Simulation summary

1. dimerized silicon (100)-(2×1) with one Si–H bond per dimer atom, reaction Si-H* + SiHCl3 → Si-Cl* + SiH2Cl2 (ligand's swap with surface hydrogen), 1.18 nm² surface cell: transition-state theory on HSE06-D3(BJ)//r²SCAN+rVV10 with a ωB97M-V cluster correction (remark: not checked against measurements) log10 of the first-order rate constant in s⁻¹ for barrier crossing from the adsorbed state at 300 °C -2.6, log10 of the first-order rate constant in s⁻¹ for barrier crossing from the adsorbed state at 400 °C -0.4
2. coherent Zr/TiC(100) film-substrate system, with Zr strained to the bare substrate, 2 ML thick: r²SCAN+rVV10 workfunction 4.13 eV, nearest-neighbor distance from the first layer to substrate C 2.32 angstrom, absolute value of the Hirshfeld-projected spin moment per atom, top layer 0.55 μB, d-band center of the topmost atomic layer (E_F = 0) 1.54 eV
3. tetragonal polymorph of ZrO2 (P42/nmc) with titanium replacing 12.5% of the host cations, epitaxial constraint: polar phase (001), biaxial strain -2%, orientation of lowest energy for this phase, 1 SQS, Zr28Ti4O64: r²SCAN+rVV10 (remark: not checked against measurements) ⟨ε_∞⟩ 5.26
4. gas-phase dissociative electron attachment e⁻ + GeMeF → GeMe⁻ + F: ωB97M-V//ωB97X-D3(BJ) (remark: not checked against measurements) thermochemical threshold E_th(0 K) 4.74 eV
5. intermetallic PtHg4 [Im-3m], r²SCAN geometry: LAK + Boltzmann transport with a constant mean free path (remark: the same calculation in r2SCAN missed its lab check) 1/(e·abs(mean R_H)) at 295 K 0.418 ×10²² cm⁻³, Hall-effect mobility at 295 K per nm of carrier mean free path 4.54 cm²/(V s)
6. gaseous ScO(OH)⁺, doublet, cation of: hydroxooxoscandium: ωB97X-D3(BJ) vibrational wavenumber in the harmonic approximation (mode 1 out of 6, lowest first) 154 1/cm, vibrational wavenumber in the harmonic approximation (mode 2 out of 6, lowest first) 395 1/cm, vibrational wavenumber in the harmonic approximation (mode 3 out of 6, lowest first) 456 1/cm, vibrational wavenumber in the harmonic approximation (mode 4 out of 6, lowest first) 732 1/cm, vibrational wavenumber in the harmonic approximation (mode 5 out of 6, lowest first) 862 1/cm, vibrational wavenumber in the harmonic approximation (mode 6 out of 6, lowest first) 3889 1/cm
7. gaseous Hf(CH2SiH2CH2SiH2N(CH3)2)(N(CH3)2)2Cp: ωB97X-D3(BJ) electric dipole magnitude 3.14 D
8. HfN [Fm-3m], Ni migration by the vacancy mechanism, on N's site, paired with a vacancy of N: optB86b-vdW on r²SCAN geometries (remark: the same calculation in r2SCAN missed its lab check) extrinsic diffusion activation energy (fixed vacancy concentration) 3.03 eV